scalar-relativistic CCSD(T) run on Rh–Xe pair (neutral atoms, isolated), lowest electronic state found, relative to the separated-atom limit (remark: not checked against measurements) finished: interaction potential at an internuclear distance of 0.35 Å = 9064.5 eV, interaction potential at an internuclear distance of 0.4 Å = 6276.3 eV, interaction potential at an internuclear distance of 0.45 Å = 4546.8 eV, interaction potential at an internuclear distance of 0.5 Å = 3381.7 eV, interaction potential at an internuclear distance of 0.6 Å = 1925.1 eV, interaction potential at an internuclear distance of 0.7 Å = 1114.9 eV
DFT-HSE06 run on oxygen vacancy (V_O) in amorphous indium gallium zinc oxide with In:Ga:Zn = 3:2:1, average of 3 O sites with 1 In, 1 Ga and 1 Zn as nearest neighbors (remark: a learned potential made the glass; not checked against measurements) finished: minimum single-hop barrier for vacancy migration, q = +2 = 0.46 eV
r²SCAN-D4//PBE0-D3(BJ) run on the gas-phase reaction MoCl5 + NH3 → MoCl4(NH2) + HCl (remark: not checked against measurements; the barrier from the reactants' complex may be much higher) finished: enthalpy of activation at 298 K (one step, relative to separated reactants) = 13.5 kJ/mol
B2GP-PLYP-D3(BJ)//ωB97X-D3(BJ) run on gaseous SnCl2I, name: dichloroiodotin (remark: not checked against measurements) finished: vertical ionization potential = 9.00 eV, adiabatic ionization energy (AIE) = 8.27 eV, adiabatic electron affinity (EA_a) = 4.02 eV